Q: What does MACE-MPA-0 (machine-learned potential) give for CoRuSi4 (space group R-3m) (remark: without LO-TO splitting)?
A: The top zone-centre optical mode is 334 cm-1.

Task: estimate the DFT-LDA result for SnPbCsBr5 (space group Fmmm) (remark: without LO-TO splitting).
Answer: top zone-centre optical mode 157 cm-1